Ru_i in rhombohedral BTO was studied in r²SCAN with HSE06 band edges (remark: a lower state may be missing; a further charge may be stable; a charge may not be stable; the carriers may be the host's own), where its q_max (stable charge states) equals 6 e.